Computed values

## Nb4NiSe8 (space group #194)
r²SCAN+rVV10 results
calculated band gap: 0.00 eV

## TiFeP (space group P-62m)
r²SCAN results
volume: 12.5 Å³/atom

## ZrCa2O4 (space group #55)
a search for hops corrected in HSE06 (with a learned potential, which alone relaxed some or all structures) results
migration barrier for interstitial Cu along the easiest path, by HSE06: 0.329 eV

## Nb36PdSr5O96 (space group #6)
r²SCAN results
remark: the magnetic order is undecided
magnetic moment: 0.01 μB/atom

## Nb3HfC4 (space group #221), isolated Se solute atom
r²SCAN results
heat of solution of Se on C's site: 1.65 eV
heat of solution of Se on C's site at saturation: 2.86 eV
change of volume by one atom of Se on C's site: 15.7 Å³

## Ag6GeO8S (space group #141), point defect Co_Ge
the study of a defect (r²SCAN, against HSE06's band edges) results
defect's formation energy in mid-gap, under the growth that favours it: 1.15 eV
defect's formation energy in mid-gap on its cheapest site, under the growth that favours it: 1.15 eV

## silver thioarsenate (space group #31), point defect Hf_As
a hydrogen-like model (on r²SCAN's band mass) results
remark: a hydrogen-like estimate
defect's acceptor level, above the valence-band top: 0.12 eV
defect's deepest level, from the nearer band edge: 0.12 eV

## In24MnSi11S36 (space group #1)
r²SCAN+rVV10 results
remark: the magnetic order is undecided
magnetic moment: 0.07 μB/atom

## ScAsO3 (space group #160)
HSE06 results
calculated least direct gap: 5.79 eV

## AlHf2C MAX phase
r²SCAN results
formation energy: -0.77 eV/atom

## Zr3SiN (space group #63), (132) face
r²SCAN results
surface energy: 2.13 J/m2

## defect chalcopyrite cadmium gallium selenide (space group #82)
r²SCAN+rVV10 results
elongation of the equilibrium shape: 1.068
flatness of the equilibrium shape: 1
share of the equilibrium shape on its main form of face: 38 %
mean surface energy of the equilibrium shape: 0.62 J/m²
formation energy of a 5 nm particle: -0.609 eV per atom
sphericity of the equilibrium shape: 0.95

## Tm3N2 (space group #166)
r²SCAN+D4 results
remark: 4f moments left out; the magnetic order is undecided
magnetic moment: 0.03 μB/atom

## K2In4O7 (space group P-31m)
r²SCAN results
magnetic moment: 0.00 μB/atom

## Ta3LuO9 (space group #11), (10-2) face
r²SCAN results
surface energy: 0.93 J/m2

## Ti2ZrCaO7 (space group #2)
PBEsol-1/2 results
excess of the least direct gap over the band gap in PBEsol-1/2: 0.05 eV

## Cu2HgSnTe3S (space group Cm)
r²SCAN+rVV10 results
elongation of the equilibrium shape: 1.02
flatness of the equilibrium shape: 1.073
share of the equilibrium shape on its main form of face: 15 %
mean surface energy of the equilibrium shape: 0.46 J/m²
formation energy of a 5 nm particle: -0.104 eV per atom
sphericity of the equilibrium shape: 0.96

## YO (space group Fm-3m)
r²SCAN+rVV10 results
volume: 13.7 Å³/atom

## SnCsTeSe2 (space group #2), (-111) face
r²SCAN+rVV10 results
surface energy: 0.31 J/m2

## zincblende indium phosphide, point defect Ge_P
the study of a defect (r²SCAN+rVV10, along one configuration coordinate) results
width of the defect's emission band at half its height, at 300 K: 0.18 eV

## AlHf3C (space group #63)
r²SCAN results
bulk modulus: 151 GPa

## HgP (space group #12)
r²SCAN results
magnetic moment: 0.00 μB/atom

## Ag4Sn3Se8 (space group P4132)
r²SCAN+rVV10 results
formation energy: -0.32 eV/atom

## Sn2O3 (space group R-3)
DD-RSH-CAM results
calculated band gap by DD-RSH-CAM: 3.87 eV

## GePN3 (space group #9)
HSE06 results
calculated least direct gap: 5.30 eV
calculated band gap with spin-orbit coupling: 5.30 eV
density: 4.03 g/cm³
energy above competing phases: 34 meV/atom

## ZrRh3B (space group Pm-3m), (111) surface
r²SCAN+rVV10 results
work function: 5.04 eV

## In2GeTe (space group #122), compare: mixture
RPBE results
volume in RPBE: 35.52 Å³ per atom
formation energy in RPBE: -0.175 eV per atom

## Zr7Se (space group #225)
r²SCAN results
density: 6.80 g/cm³
energy above competing phases: 266 meV/atom
cohesive energy: 5.43 eV/atom
states at Fermi level: 0.98 per eV per atom

## Ag3GeP7 (space group P21/m)
HSE06 results
complexity factor of the holes in HSE06: 2.2
hole mass in HSE06, in the lightest direction: 0.36 mₑ
hole mass in HSE06, in the heaviest direction: 1.07 mₑ
least vertical distance from the holes' band to the next, near its edge, in HSE06: 0.12 eV
assured complexity factor of the holes in HSE06: 2.2
assured density-of-states mass of the holes in HSE06: 1.00 mₑ

## Al2SeS2 (space group #9)
HSE06 results
calculated band gap: 3.18 eV

## Mo7TiBa24O48 (space group #1)
HSE06 results
calculated band gap: 2.67 eV

## Ir2SnO6 (space group #12)
HSE06 results
calculated band gap: 1.46 eV